r2SCAN predicts that LaFeGe₂ (lanthanum iron germanide) (space group P1̄) has a bulk modulus B of 85 GPa.

r2SCAN predicts that Ca₂MgCu₂ intermetallic (space group C2/c) has a bulk modulus B of 42 GPa.

r2SCAN predicts that Y₂IrB₆ (yttrium iridium boride) (space group Pbam) has a bulk modulus B of 207 GPa.

r2SCAN predicts that YInF₆ (yttrium indium fluoride) (space group Fm3̄m) has a bulk modulus B of 86 GPa.

r2SCAN predicts that Au12Ge (space group Im-3) has a bulk modulus B of 139 GPa.

r²SCAN+rVV10 gives La₂Sn₃Bi₃ intermetallic (space group Pmmm) a bulk modulus B of 58 GPa.

r2SCAN gives B2 PdCu a bulk modulus B of 174 GPa.

r2SCAN predicts that ordered YIn₀.₇₅Ga₀.₂₅ (space group P4/mmm) has a bulk modulus B of 63 GPa.

r2SCAN predicts that Y₂CoIr₄Si₃ (yttrium cobalt iridium silicide) (space group P4̄m2) has a bulk modulus B of 191 GPa.

r2SCAN gives SrSc₄S₆ (strontium scandium sulfide) (space group Cmcm) a bulk modulus B of 79 GPa.

r2SCAN predicts that B6 Dy4 O15 (space group C2/c) has a bulk modulus B of 172 GPa.

r2SCAN predicts that NbRh4Al5 (space group P4/mmm) has a bulk modulus B of 197 GPa.